DFT results

The complex formed by a Ga-for-Zr substitution and a F-for-O substitution in monoclinic ZrO₂ (net charge 0, at the O lattice position having 3 Zr atoms 2.05 to 2.16 Å away) was studied in r²SCAN (remark: such values missed their lab check), where its initial-state chemical shift of the O 1s binding energy with respect to the defect-free host, averaged over 2 atoms located 2.1 Å from the center of the defect equals -0.06 eV, its initial-state O 1s ΔBE referenced to the defect-free host (1 atom, distance to defect center 2.4 Å, algebraic minimum over 2 nonequivalent sites at that distance) equals -0.47 eV, its initial-state ΔEB(O 1s) w.r.t. perfect crystal (one atom at r = 2.4 Å from defect center, higher-valued of 2 site types at this r) equals -0.15 eV, its initial-state shift in O 1s core-electron binding energy (ΔCEBE) from its perfect-crystal value, for a single atom 2.6 Å from the defect center equals -0.03 eV, its initial-state shift in O 1s core-electron binding energy (ΔCEBE) from its perfect-crystal value, for a single atom 3.1 Å from the defect center equals 0.09 eV and its initial-state O 1s ΔBE referenced to the defect-free host (1 atom, distance to defect center 3.3 Å, algebraic minimum over 2 nonequivalent sites at that distance) equals 0.00 eV.